The (0001) surface plane of Zr3Y (space group P6_3/mmc) (10.4 Å thick) was studied in GGA-PBEsol, where its work function equals 3.82 eV.
Within GGA-PBEsol, the (001) surface plane of CuPt (space group I4_1/amd) (3.8 Å thick) is found to have a work function of 5.45 eV.
Within GGA-PBEsol, the (10-10) surface plane of RhAuO2 (space group P6_3/mmc) (5.3 Å thick) (remark: doubtful) is found to have a work function of 5.10 eV.
The (10-10) surface of Nb2CoAl3 (space group P63/mmc) (13.3 Å film) was studied in r2SCAN-L, where its work function equals 3.93 eV.
Within r²SCAN, a thin film exposing the (110) face of RhMnHf2 (thickness t ≈ 9 Å) (remark: doubtful) is found to have a work function of 4.16 eV.
Within HSE, the (100) surface plane of CuPdMg3 (space group Cmcm) (4.5 Å thick) (remark: doubtful) is found to have a work function of 3.50 eV.
The (11-20) surface plane of Zn2YBaGe2 (space group P-3m1) (6.4 Å thick) was studied in HSE, where its work function equals 3.63 eV.
Within GGA-PBEsol, the (10-10) surface plane of Al6Sc2Y (space group P6/mmm) (13.4 Å thick) is found to have a work function of 4.43 eV.
Within GGA-PBEsol, the (101) surface of Ti3Sb (space group I4/mcm) (4.6 Å film) is found to have a work function of 3.79 eV.
Within AM05, the (110) surface plane of Sc3Y2 (space group I4/mmm) (4.8 Å thick) is found to have a work function of 2.05 eV.
Within TM, the (010) surface plane of Ag3SeF2 (space group Immm) (7.7 Å thick) (remark: doubtful) is found to have a work function of 5.00 eV.
Within HSE, a (010) film of Bi2InSbTe6 (about 10 Å thick (on the ordered crystal's own axes), with Sc for the outermost Sb) is found to have a work function of 4.05 eV.